{"formula": "Rb5EuMo4O16", "sg": "P2/m", "xc": "r2SCAN", "heat of formation [eV/atom]": -2.37}
{"formula": "Co4PdIn5", "sg": "P4/mmm", "xc": "r2SCAN", "heat of formation [eV/atom]": 0.03}